Relaxed structures from a DFT study of a Si vacancy near the interface of pseudomorphic Si0.5Ge0.5 on Si(001)

They can include metastable forms and reference structures, such as a clean host or a free molecule. Learned potentials proposed many of the starting structures, and made any amorphous part.

A periodic cell (Ge60Si179, charge -1, net moment 1 μB), relaxed in HSE06:
239
Lattice="12.174 0 0 0 12.174 0 0 0 33.1968" pbc="T T T"
Si 11.579 1.849 0.645
Si 6.653 4.289 0.641
Ge 10.323 5.499 0.633
Ge 7.9 0.626 0.657
Si 3.028 3.047 0.707
Ge 1.82 6.692 0.696
Si 5.45 7.989 0.664
Ge 9.104 9.187 0.677
Ge 0.616 10.334 0.68
Si 4.253 11.596 0.708
Ge 6.061 6.132 2.032
Ge 0.014 0.048 2.089
Si 3.639 1.231 2.092
Ge 7.233 2.475 2.085
Ge 10.981 3.655 2.075
Si 2.4 4.836 2.095
Ge 9.777 7.34 2.11
Si 1.218 8.518 2.109
Si 4.883 9.785 2.078
Si 8.469 10.988 2.102
Si 1.854 0.632 3.5
Si 5.433 1.805 3.502
Ge 9.115 3.058 3.504
Si 0.614 4.274 3.505
Ge 4.22 5.489 3.486
Ge 7.89 6.745 3.511
Si 11.63 7.893 3.506
Ge 3.05 9.165 3.497
Si 6.675 10.381 3.493
Ge 10.309 11.574 3.491
Si 6.072 0.011 4.888
Ge 1.214 2.443 4.934
Ge 4.855 3.631 4.934
Si 0.019 6.078 4.879
Si 3.641 7.318 4.892
Si 7.279 8.58 4.883
Ge 10.987 9.715 4.895
Si 2.461 11.021 4.894
Ge 9.714 1.226 4.982
Ge 8.489 4.887 4.956
Si 7.84 0.623 6.323
Ge 10.392 5.482 6.344
Ge 1.842 6.665 6.309
Ge 5.471 7.91 6.284
Ge 9.117 9.095 6.317
Ge 0.642 10.428 6.329
Si 4.262 11.605 6.27
Si 11.57 1.821 6.371
Si 3.032 3.063 6.361
Si 6.681 4.224 6.35
Ge 3.656 1.221 7.745
Si 7.259 2.418 7.717
Si 10.992 3.629 7.727
Si 2.465 4.853 7.75
Ge 1.201 8.529 7.738
Ge 4.85 9.784 7.699
Ge 8.547 10.993 7.723
Si 0.006 0.045 7.786
Ge 6.081 6.055 7.754
Si 9.718 7.282 7.759
Ge 9.129 3.011 9.082
Si 7.924 6.69 9.13
Si 10.383 11.546 9.144
Si 1.821 0.618 9.165
Si 5.486 1.864 9.152
Ge 0.635 4.232 9.165
Si 4.248 5.437 9.159
Ge 11.528 7.898 9.188
Ge 3.037 9.149 9.186
Ge 6.7 10.366 9.157
Si 4.84 3.634 10.55
Ge 8.521 4.865 10.528
Si 2.405 10.996 10.545
Ge 6.112 0.061 10.588
Ge 9.743 1.178 10.56
Si 1.276 2.409 10.586
Si 0.043 6.069 10.574
Ge 3.664 7.255 10.595
Ge 7.315 8.49 10.578
Si 10.917 9.75 10.561
Ge 0.591 10.352 11.948
Si 7.945 0.609 12.026
Ge 11.613 1.793 11.984
Si 3.065 3.033 11.98
Ge 6.676 4.207 11.974
Ge 10.382 5.478 11.962
Si 1.83 6.618 11.987
Si 5.497 7.866 11.991
Si 9.131 9.177 11.972
Ge 4.22 11.592 11.967
Si 3.664 1.243 13.383
Si 7.349 2.409 13.403
Ge 10.972 3.638 13.433
Si 2.444 4.826 13.39
Ge 6.062 6.056 13.444
Ge 9.702 7.331 13.379
Ge 1.227 8.469 13.357
Ge 4.894 9.714 13.362
Si 8.571 10.971 13.376
Si 12.168 12.138 13.405
Ge 1.839 0.593 14.769
Ge 5.506 1.806 14.813
Si 9.119 3.038 14.811
Si 0.652 4.245 14.795
Si 4.22 5.413 14.835
Si 7.923 6.645 14.812
Ge 11.553 7.928 14.827
Ge 3.073 9.052 14.819
Ge 6.747 10.364 14.793
Si 10.37 11.539 14.781
Ge 9.749 1.192 16.202
Ge 1.23 2.432 16.236
Si 4.867 3.626 16.231
Si 8.531 4.844 16.19
Ge 0.025 6.047 16.221
Si 3.664 7.22 16.227
Ge 7.333 8.477 16.214
Si 10.962 9.77 16.216
Ge 2.454 10.927 16.232
Si 6.118 12.155 16.244
Si 7.936 0.558 17.63
Si 11.577 1.784 17.639
Si 3.081 2.988 17.642
Si 6.712 4.24 17.562
Si 10.337 5.432 17.591
Si 1.858 6.667 17.622
Si 5.473 7.868 17.585
Si 9.175 9.122 17.599
Si 0.596 10.324 17.612
Si 4.305 11.55 17.603
Si 7.317 2.415 18.941
Si 6.104 6.055 18.941
Si 9.765 7.285 18.94
Si 4.892 9.713 18.931
Si 3.641 1.136 19.023
Si 10.958 3.623 18.965
Si 2.452 4.827 18.971
Si 1.235 8.5 18.966
Si 8.59 10.911 19.011
Si 0.023 12.128 19.011
Si 5.491 1.812 20.306
Si 9.142 3 20.322
Si 0.622 4.205 20.325
Si 4.281 5.454 20.308
Si 7.932 6.677 20.293
Si 11.582 7.877 20.325
Si 3.076 9.135 20.303
Si 6.713 10.324 20.296
Si 1.831 0.448 20.442
Si 10.439 11.461 20.429
Si 3.656 7.296 21.63
Si 7.312 8.505 21.647
Si 6.103 12.163 21.646
Si 9.772 1.167 21.684
Si 1.223 2.365 21.68
Si 4.875 3.639 21.664
Si 8.54 4.85 21.658
Si 0.034 6.064 21.665
Si 11.112 9.62 21.856
Si 2.357 10.729 21.881
Si 7.92 0.591 23.015
Si 3.014 3.117 23.01
Si 6.699 4.269 23.011
Si 10.372 5.448 23.014
Si 1.765 6.974 22.99
Si 5.469 7.935 22.995
Si 9.134 9.096 23.011
Si 4.257 11.586 22.982
Si 11.614 1.671 23.059
Si 0.919 9.431 23.689
Si 3.625 1.254 24.345
Si 2.381 5.034 24.302
Si 4.865 9.781 24.349
Si 7.303 2.435 24.358
Si 10.981 3.586 24.353
Si 6.074 6.11 24.352
Si 9.743 7.291 24.378
Si 8.528 10.94 24.369
Si 0.057 11.904 24.372
Si 11.639 8.151 25.486
Si 2.879 9.257 25.493
Si 1.792 0.638 25.697
Si 5.455 1.856 25.699
Si 9.127 3.061 25.71
Si 0.598 4.342 25.681
Si 4.218 5.535 25.682
Si 7.898 6.711 25.713
Si 6.686 10.365 25.716
Si 10.34 11.586 25.733
Si 12.168 6.26 26.922
Si 3.547 7.421 26.929
Si 1.201 2.5 27.033
Si 4.844 3.699 27.041
Si 2.419 10.994 27.03
Si 6.068 0.028 27.058
Si 9.724 1.247 27.07
Si 8.511 4.893 27.062
Si 7.282 8.54 27.066
Si 10.914 9.75 27.061
Si 10.367 5.569 28.345
Si 5.397 7.96 28.345
Si 7.89 0.639 28.42
Si 11.562 1.875 28.405
Si 3.027 3.081 28.404
Si 6.673 4.29 28.409
Si 1.794 6.761 28.359
Si 9.1 9.156 28.432
Si 0.587 10.387 28.389
Si 4.24 11.589 28.407
Si 10.957 3.726 29.731
Si 2.415 4.93 29.735
Si 6.03 6.132 29.73
Si 0.001 0.041 29.76
Si 3.631 1.25 29.761
Si 7.276 2.465 29.777
Si 9.712 7.33 29.77
Si 1.199 8.57 29.754
Si 4.847 9.762 29.755
Si 8.498 10.991 29.781
Si 1.822 0.636 31.14
Si 5.446 1.855 31.138
Si 9.126 3.089 31.1
Si 0.609 4.297 31.109
Si 4.232 5.515 31.125
Si 7.861 6.727 31.106
Si 11.547 7.951 31.111
Si 3.029 9.161 31.125
Si 6.663 10.373 31.125
Si 10.345 11.608 31.114
Si 6.036 0.016 32.487
Si 9.758 1.266 32.473
Si 1.223 2.472 32.493
Si 4.822 3.68 32.501
Si 8.457 4.888 32.461
Si 12.167 6.123 32.454
Si 3.652 7.347 32.492
Si 7.262 8.548 32.482
Si 10.944 9.778 32.466
Si 2.461 10.986 32.501

A periodic cell (Ge60Si179), relaxed in HSE06:
239
Lattice="12.174 0 0 0 12.174 0 0 0 33.1968" pbc="T T T"
Ge 7.917 0.607 0.644
Si 11.596 1.82 0.647
Si 6.661 4.257 0.624
Ge 10.341 5.476 0.641
Si 3.038 3.02 0.705
Ge 1.831 6.67 0.697
Si 5.463 7.966 0.657
Ge 9.114 9.167 0.672
Ge 0.628 10.31 0.682
Si 4.268 11.57 0.701
Ge 6.068 6.103 2.018
Ge 0.026 0.024 2.093
Si 3.651 1.207 2.089
Ge 7.247 2.454 2.077
Ge 10.996 3.63 2.076
Si 2.41 4.813 2.092
Ge 9.784 7.322 2.108
Si 1.228 8.496 2.11
Si 4.894 9.762 2.074
Si 8.48 10.972 2.095
Si 1.865 0.617 3.5
Si 5.443 1.791 3.496
Ge 9.123 3.044 3.501
Si 0.624 4.258 3.506
Ge 4.228 5.474 3.481
Ge 7.892 6.728 3.503
Si 11.635 7.88 3.505
Ge 3.059 9.152 3.494
Si 6.683 10.369 3.487
Ge 10.315 11.56 3.49
Si 6.079 0 4.884
Ge 1.222 2.429 4.934
Ge 4.862 3.618 4.93
Si 0.023 6.065 4.877
Si 3.647 7.306 4.889
Si 7.283 8.567 4.876
Ge 10.992 9.703 4.895
Si 2.468 11.008 4.894
Ge 9.719 1.214 4.98
Ge 8.494 4.875 4.952
Si 7.843 0.618 6.321
Si 6.684 4.22 6.348
Ge 10.392 5.478 6.341
Ge 1.844 6.661 6.306
Ge 5.474 7.907 6.281
Ge 9.117 9.089 6.313
Ge 0.644 10.424 6.328
Si 4.267 11.601 6.269
Si 11.573 1.816 6.37
Si 3.036 3.058 6.36
Ge 3.658 1.218 7.744
Si 7.259 2.415 7.715
Si 10.99 3.626 7.724
Si 2.465 4.852 7.747
Ge 1.202 8.526 7.736
Ge 4.852 9.782 7.698
Ge 8.547 10.989 7.721
Si 0.006 0.042 7.786
Ge 6.083 6.054 7.752
Si 9.717 7.28 7.757
Ge 9.126 3.016 9.081
Si 7.921 6.697 9.131
Si 10.379 11.55 9.144
Si 1.819 0.623 9.164
Si 5.485 1.868 9.151
Ge 0.629 4.24 9.161
Si 4.247 5.443 9.156
Ge 11.524 7.905 9.186
Ge 3.035 9.155 9.184
Ge 6.699 10.371 9.158
Si 4.835 3.642 10.547
Ge 8.515 4.871 10.528
Si 2.402 11.003 10.544
Ge 6.109 0.067 10.589
Ge 9.735 1.184 10.561
Si 1.268 2.417 10.581
Si 0.036 6.078 10.572
Ge 3.663 7.264 10.591
Ge 7.314 8.5 10.582
Si 10.912 9.757 10.563
Ge 0.585 10.369 11.947
Si 7.936 0.623 12.031
Ge 11.604 1.809 11.983
Si 3.055 3.049 11.972
Ge 6.668 4.22 11.975
Ge 10.371 5.497 11.961
Si 1.823 6.635 11.98
Si 5.492 7.878 11.991
Si 9.125 9.194 11.98
Ge 4.215 11.605 11.967
Si 3.647 1.261 13.374
Si 7.335 2.425 13.407
Ge 10.961 3.658 13.43
Si 2.436 4.846 13.381
Ge 6.054 6.07 13.446
Ge 9.689 7.347 13.387
Ge 1.218 8.485 13.353
Ge 4.89 9.727 13.362
Si 8.565 10.992 13.389
Si 12.158 12.157 13.405
Ge 1.825 0.619 14.767
Ge 5.479 1.831 14.807
Si 9.105 3.069 14.81
Si 0.643 4.275 14.784
Si 4.204 5.438 14.832
Si 7.907 6.666 14.824
Ge 11.544 7.953 14.825
Ge 3.063 9.074 14.814
Ge 6.737 10.38 14.802
Si 10.365 11.573 14.793
Si 6.082 0.004 16.232
Ge 9.745 1.239 16.211
Ge 1.222 2.469 16.227
Si 4.847 3.655 16.229
Si 8.519 4.867 16.202
Ge 0.019 6.073 16.217
Si 3.651 7.246 16.226
Ge 7.317 8.495 16.236
Si 10.949 9.793 16.217
Ge 2.438 10.95 16.225
Si 7.898 0.604 17.594
Si 3.059 3.029 17.645
Si 6.685 4.269 17.563
Si 10.336 5.459 17.592
Si 1.848 6.699 17.622
Si 5.442 7.895 17.605
Si 9.17 9.14 17.609
Si 0.582 10.355 17.608
Si 4.276 11.569 17.61
Si 11.578 1.863 17.65
Si 7.297 2.444 18.932
Si 12.169 0.004 18.978
Si 3.626 1.173 19.012
Si 10.982 3.702 19.018
Si 2.446 4.874 18.985
Si 6.087 6.081 18.953
Si 9.783 7.298 18.954
Si 1.213 8.528 18.968
Si 4.836 9.734 18.962
Si 8.52 10.957 18.956
Si 5.479 1.821 20.306
Si 9.123 3.055 20.304
Si 4.27 5.472 20.333
Si 7.935 6.692 20.276
Si 6.678 10.345 20.285
Si 10.341 11.575 20.326
Si 1.787 0.528 20.411
Si 0.648 4.347 20.413
Si 11.59 7.912 20.358
Si 3.017 9.131 20.356
Si 7.308 8.518 21.606
Si 9.712 1.226 21.662
Si 1.216 2.436 21.68
Si 4.893 3.646 21.668
Si 8.556 4.889 21.657
Si 3.674 7.308 21.694
Si 10.934 9.739 21.691
Si 6.053 12.156 21.654
Si 0.13 6.231 21.856
Si 2.309 10.817 21.852
Si 7.882 0.603 23.009
Si 11.545 1.828 23.009
Si 3.059 3.046 23.011
Si 6.727 4.266 23.011
Si 10.386 5.515 23.025
Si 5.532 7.903 22.976
Si 9.08 9.139 22.978
Si 4.224 11.531 23.023
Si 2.015 6.937 23.324
Si 0.421 10.113 23.32
Si 9.745 7.356 24.339
Si 4.864 9.687 24.335
Si 3.638 1.206 24.366
Si 7.306 2.434 24.365
Si 10.968 3.667 24.368
Si 2.494 4.884 24.379
Si 6.119 6.089 24.359
Si 8.488 10.954 24.358
Si 12.11 12.164 24.378
Si 11.661 8.217 25.408
Si 2.942 8.826 25.395
Si 1.797 0.578 25.693
Si 5.478 1.802 25.71
Si 9.131 3.065 25.714
Si 0.635 4.299 25.696
Si 4.324 5.421 25.739
Si 7.938 6.715 25.718
Si 6.67 10.323 25.715
Si 10.282 11.62 25.74
Si 0.058 6.271 26.875
Si 2.374 10.775 26.861
Si 3.666 7.271 27.015
Si 10.935 9.775 27.026
Si 9.704 1.258 27.094
Si 1.218 2.439 27.052
Si 4.907 3.609 27.089
Si 8.54 4.893 27.064
Si 7.303 8.52 27.07
Si 6.066 12.146 27.058
Si 10.412 5.57 28.318
Si 4.192 11.473 28.308
Si 7.881 0.609 28.43
Si 11.569 1.843 28.414
Si 3.046 3.031 28.413
Si 6.723 4.254 28.435
Si 1.828 6.715 28.369
Si 5.469 7.906 28.397
Si 9.129 9.133 28.407
Si 0.61 10.34 28.362
Si 0.025 0 29.744
Si 3.626 1.155 29.713
Si 10.985 3.713 29.719
Si 2.428 4.879 29.744
Si 1.218 8.533 29.746
Si 4.853 9.725 29.742
Si 7.299 2.427 29.797
Si 6.073 6.081 29.764
Si 9.743 7.312 29.756
Si 8.523 10.962 29.77
Si 1.836 0.596 31.133
Si 5.44 1.798 31.108
Si 9.155 3.065 31.099
Si 0.623 4.264 31.119
Si 4.246 5.48 31.128
Si 7.902 6.697 31.114
Si 11.569 7.923 31.11
Si 3.041 9.13 31.121
Si 6.677 10.346 31.107
Si 10.37 11.573 31.105
Si 9.788 1.237 32.464
Si 1.238 2.434 32.491
Si 4.825 3.631 32.484
Si 8.484 4.858 32.466
Si 0.007 6.096 32.455
Si 3.663 7.317 32.49
Si 7.276 8.523 32.472
Si 10.96 9.75 32.465
Si 2.473 10.953 32.499
Si 6.053 12.159 32.477

A periodic cell (Ge60Si179, charge -2), relaxed in HSE06:
239
Lattice="12.174 0 0 0 12.174 0 0 0 33.1968" pbc="T T T"
Si 6.637 4.243 0.632
Ge 10.301 5.465 0.623
Ge 7.871 0.578 0.659
Si 11.567 1.806 0.653
Si 3.021 3.013 0.709
Ge 1.803 6.662 0.689
Si 5.432 7.96 0.66
Ge 9.078 9.154 0.663
Ge 0.601 10.3 0.674
Si 4.238 11.562 0.703
Ge 6.048 6.097 2.018
Ge 0.007 0.012 2.094
Si 3.634 1.2 2.093
Ge 7.226 2.441 2.083
Ge 10.971 3.627 2.068
Si 2.392 4.81 2.089
Ge 9.76 7.312 2.099
Si 1.206 8.489 2.104
Si 4.873 9.758 2.077
Si 8.453 10.951 2.102
Si 1.848 0.611 3.501
Si 5.425 1.785 3.503
Ge 9.107 3.035 3.5
Si 0.604 4.255 3.498
Ge 4.21 5.471 3.481
Ge 7.875 6.721 3.502
Si 11.615 7.872 3.497
Ge 3.038 9.146 3.494
Si 6.662 10.357 3.496
Ge 10.296 11.55 3.489
Ge 1.212 2.429 4.931
Ge 4.851 3.617 4.932
Si 0.013 6.062 4.873
Si 3.636 7.304 4.889
Si 7.272 8.558 4.881
Ge 10.982 9.697 4.892
Si 2.459 11.005 4.895
Si 6.07 12.17 4.889
Ge 9.713 1.209 4.98
Ge 8.484 4.869 4.95
Si 7.839 0.617 6.322
Si 6.678 4.217 6.348
Ge 10.386 5.475 6.339
Ge 1.835 6.659 6.305
Ge 5.465 7.903 6.284
Ge 9.112 9.086 6.314
Ge 0.637 10.421 6.327
Si 4.26 11.599 6.271
Si 11.568 1.814 6.37
Si 3.028 3.058 6.36
Ge 3.659 1.22 7.744
Si 7.261 2.416 7.716
Si 10.994 3.627 7.724
Si 2.465 4.853 7.748
Ge 1.204 8.527 7.736
Ge 4.854 9.783 7.7
Ge 8.552 10.99 7.72
Si 0.01 0.043 7.786
Ge 6.084 6.053 7.753
Si 9.72 7.279 7.756
Ge 9.132 3.018 9.081
Si 7.926 6.698 9.129
Si 10.386 11.552 9.144
Si 1.825 0.625 9.167
Si 5.489 1.871 9.152
Ge 0.635 4.24 9.164
Si 4.25 5.446 9.157
Ge 11.529 7.906 9.185
Ge 3.039 9.158 9.185
Ge 6.705 10.377 9.156
Si 4.847 3.648 10.548
Ge 8.528 4.877 10.527
Si 2.416 11.009 10.548
Ge 6.123 0.074 10.59
Ge 9.752 1.189 10.562
Si 1.283 2.421 10.585
Si 0.05 6.083 10.572
Ge 3.676 7.27 10.593
Ge 7.33 8.508 10.576
Si 10.928 9.762 10.562
Si 7.955 0.631 12.03
Ge 11.622 1.813 11.987
Si 3.072 3.054 11.977
Ge 6.683 4.23 11.973
Ge 10.387 5.502 11.961
Si 1.838 6.642 11.981
Si 5.511 7.894 11.986
Si 9.143 9.2 11.976
Ge 0.601 10.373 11.951
Ge 4.232 11.613 11.971
Si 3.676 1.27 13.381
Si 7.359 2.437 13.404
Ge 10.985 3.666 13.431
Si 2.459 4.857 13.383
Ge 6.086 6.091 13.437
Ge 9.717 7.357 13.384
Ge 1.245 8.494 13.359
Ge 4.918 9.739 13.367
Si 8.591 10.998 13.384
Si 0.01 12.162 13.41
Ge 1.855 0.626 14.773
Ge 5.515 1.84 14.813
Si 9.129 3.081 14.809
Si 0.666 4.287 14.787
Si 4.239 5.465 14.817
Si 7.94 6.68 14.822
Ge 11.569 7.962 14.83
Ge 3.092 9.087 14.82
Ge 6.771 10.391 14.805
Si 10.388 11.578 14.794
Si 6.134 0.016 16.244
Ge 9.766 1.247 16.204
Ge 1.251 2.481 16.225
Si 4.898 3.691 16.205
Si 8.559 4.886 16.202
Ge 0.049 6.085 16.226
Si 3.69 7.261 16.229
Ge 7.361 8.509 16.238
Si 10.982 9.803 16.222
Ge 2.481 10.963 16.237
Si 7.948 0.608 17.625
Si 11.593 1.871 17.635
Si 3.111 3.075 17.602
Si 6.731 4.289 17.561
Si 10.367 5.483 17.608
Si 1.884 6.718 17.623
Si 5.492 7.906 17.604
Si 9.209 9.155 17.624
Si 0.618 10.368 17.611
Si 4.332 11.58 17.616
Si 7.341 2.468 18.942
Si 0.028 0.027 18.965
Si 3.7 1.242 18.954
Si 11.007 3.704 19.008
Si 2.482 4.886 18.973
Si 6.135 6.093 18.958
Si 9.819 7.324 18.984
Si 1.259 8.547 18.974
Si 4.911 9.741 18.97
Si 8.596 10.963 19.001
Si 1.86 0.635 20.299
Si 5.524 1.849 20.31
Si 9.162 3.071 20.325
Si 4.307 5.491 20.318
Si 7.967 6.715 20.31
Si 3.081 9.156 20.34
Si 6.751 10.345 20.325
Si 0.669 4.347 20.384
Si 11.641 7.936 20.379
Si 10.438 11.552 20.387
Si 6.118 0.011 21.66
Si 9.765 1.233 21.673
Si 1.245 2.456 21.662
Si 4.909 3.666 21.676
Si 8.585 4.907 21.69
Si 3.701 7.306 21.681
Si 7.384 8.53 21.69
Si 2.446 10.997 21.677
Si 0.154 6.199 21.816
Si 11.132 9.75 21.804
Si 7.934 0.607 23.019
Si 11.583 1.85 23.019
Si 3.069 3.043 23.02
Si 6.737 4.288 23.029
Si 5.524 7.947 23.009
Si 9.219 9.139 23.047
Si 4.292 11.551 23.001
Si 10.424 5.539 23.052
Si 0.838 10.275 23.247
Si 1.987 6.908 23.255
Si 12.16 0.003 24.349
Si 4.576 9.637 24.348
Si 3.634 1.193 24.359
Si 7.309 2.435 24.369
Si 10.983 3.676 24.379
Si 2.481 4.884 24.356
Si 6.127 6.117 24.379
Si 9.921 7.373 24.445
Si 8.454 10.927 24.378
Si 2.137 8.83 25.041
Si 6.523 10.28 25.643
Si 1.789 0.603 25.729
Si 5.462 1.808 25.706
Si 9.139 3.045 25.721
Si 0.636 4.296 25.727
Si 4.28 5.479 25.739
Si 7.991 6.726 25.713
Si 11.867 8.023 25.739
Si 10.315 11.54 25.714
Si 3.426 7.384 26.832
Si 2.287 10.752 26.825
Si 7.225 8.514 27.041
Si 6.019 12.116 27.031
Si 9.711 1.197 27.067
Si 1.2 2.446 27.066
Si 4.861 3.632 27.067
Si 8.507 4.868 27.072
Si 12.15 6.112 27.088
Si 10.918 9.712 27.083
Si 5.306 7.898 28.271
Si 4.117 11.456 28.269
Si 7.852 0.578 28.394
Si 11.544 1.819 28.421
Si 3.025 3.03 28.424
Si 6.672 4.245 28.422
Si 10.326 5.468 28.427
Si 1.823 6.671 28.411
Si 9.056 9.125 28.403
Si 0.574 10.362 28.399
Si 3.597 1.135 29.698
Si 5.992 6.103 29.701
Si 1.184 8.519 29.744
Si 4.803 9.707 29.695
Si 7.263 2.402 29.771
Si 10.928 3.638 29.783
Si 2.417 4.858 29.783
Si 9.681 7.3 29.763
Si 8.476 10.949 29.773
Si 12.159 12.168 29.779
Si 1.811 0.593 31.139
Si 5.409 1.78 31.095
Si 9.095 3.015 31.128
Si 0.594 4.239 31.133
Si 4.234 5.465 31.14
Si 7.825 6.694 31.087
Si 11.527 7.913 31.101
Si 3.012 9.119 31.11
Si 6.62 10.329 31.086
Si 10.32 11.565 31.117
Si 8.432 4.851 32.446
Si 12.147 6.086 32.449
Si 9.738 1.207 32.496
Si 1.216 2.422 32.507
Si 4.814 3.613 32.485
Si 3.639 7.311 32.486
Si 7.231 8.516 32.462
Si 10.926 9.737 32.462
Si 2.449 10.942 32.495
Si 6.015 12.141 32.469
